gaseous Co(PF3)3, name: tris(trifluorophosphine)cobalt / ωB97M-V//ωB97X-D3(BJ) / cobalt 3d content of the orbital vacated by vertical electron removal: 65 % / phosphorus 3p content of the orbital vacated by vertical electron removal: 17 % / fluorine 2p content of the orbital vacated by vertical electron removal: 6 % / phosphorus 3s content of the orbital vacated by vertical electron removal: 4 % / proportion of the orbital vacated on vertical ionisation lying outside the occupied shells of the free atoms: 7 % / √⟨r²⟩ of the orbital emptied upon vertical ionization: 1.4 angstrom
monoclinic hafnium dioxide, point defect Co_i, total spin moment of 1 μB in the +2 charge state and 2 μB in the +1 charge state / r2SCAN meta-GGA (remark: a lower electronic state was found; the host also self-traps holes; such values missed their lab check) / PL band width W(0 K) for hole capture by the +1 state: 0.56 eV
reaction SiCH3* → CH3* + Si* on Si-terminated IrSi(011) (axes b < a < c) / r2SCAN+rVV10//rev-vdW-DF2 (remark: not checked against measurements) / ΔE of reaction with adsorbates at infinite separation: -0.09 eV
amorphous InGaZnO_x (In/Ga/Zn molar ratio 1/2/1), O atom (bonded to 1 In, 2 Ga and 1 Zn; 3.39 Å from the defect) at an O vacancy holding one H (charge -1; as H on metal; the missing O was bonded to 1 In, 2 Ga and 1 Zn; nearest metals Ga at 1.6 Å, In at 1.8 Å, Ga at 2.1 Å, Zn at 2.6 Å and Zn at 3.6 Å) / LAK on r2SCAN geometries (remark: such values missed their lab check; a learned potential made the glass; metals trap two of the electrons, and in HSE06 such forms are almost never as stable as charge +1) / oxygen-17 quadrupolar coupling C_Q: -1.88 MHz
CCCHCC(a) → CCHCC(a) + C(a) on the ruthenium (10-11) surface / r2SCAN+rVV10//rev-vdW-DF2 (remark: the same calculation in rev-vdW-DF2 missed its lab check) / E_a from the adsorbed reactant: 0.88 eV
amorphous InGaZnO_x (In/Ga/Zn molar ratio 3/1/2), In atom (bonded to 5 O; to 6 O without the defect; 2.40 Å from the defect) at an O vacancy holding one H (charge +1; as H on metal; the missing O was bonded to 2 In and 1 Ga; nearest metals Ga at 1.8 Å, In at 2.2 Å, In at 2.4 Å, Ga at 3.4 Å and Zn at 3.5 Å) / r2SCAN meta-GGA (remark: such values missed their lab check, which had only other elements; a learned potential made the glass) / ¹¹⁵In quadrupolar coupling constant C_Q: -180 MHz / asymmetry parameter η of the electric field gradient tensor: 0.23
amorphous InGaZnO4 (cooled at 270 K/ps), In atom (bonded to 5 O; to 6 O without the defect; 2.58 Å from the defect) at an O vacancy holding one H (charge +1; as H on metal; the missing O was bonded to 2 In and 1 Ga; nearest metals Ga at 1.9 Å, In at 2.3 Å, In at 2.6 Å, Zn at 2.8 Å and In at 3.1 Å) / r2SCAN meta-GGA (remark: such values missed their lab check, which had only other elements; a learned potential made the glass) / ¹¹⁵In quadrupolar coupling constant C_Q: 275 MHz / asymmetry parameter η of the electric field gradient tensor: 0.84
tetragonal moly disilicide (I4/mmm), self-supporting film (orientation (001), thickness 3.13 nm), 24-atomic-layer slab, both surfaces Si-terminated, unrelaxed spacing of 1.29 Å to the subsurface Mo layer, T = 300 K, transport along [110] / PBEsol on rescaled r2SCAN geometries (remark: not checked against measurements) / ballistic conductance per width G/W at -0.2 eV relative to the Fermi level: 7.88 G₀/nm / ballistic conductance per width G/W at -0.1 eV relative to the Fermi level: 6.45 G₀/nm / ballistic conductance per width G/W at +0.1 eV relative to the Fermi level: 8.78 G₀/nm / ballistic conductance per width G/W at +0.2 eV relative to the Fermi level: 10.0 G₀/nm